Ir₂MnSn (Cmmm)
functional: r2SCAN
largest atomic magnetic moment: 3.94 Bohr magnetons
J_s: 0.00 T
modulus of the electron spin polarization P(E_F): 0.00 %
energy of the lowest non-ferromagnetic order relative to the ferromagnetic state: -112 meV per magnetic atom

K₆Ag₆BrF₂₃ (Fmm2)
functional: HSE06
calculated band-gap energy: 2.2 eV

Mg₄Ru₂O₉ (P3̄c1)
functional: r2SCAN
bulk modulus: 163 GPa

ZnGaAlO₄ (Imma)
functional: r2SCAN
density: 5.44 g/cm³
energy above the convex hull of competing phases: 5 meV atom⁻¹
crystal binding energy relative to isolated atoms: 5.20 eV atom⁻¹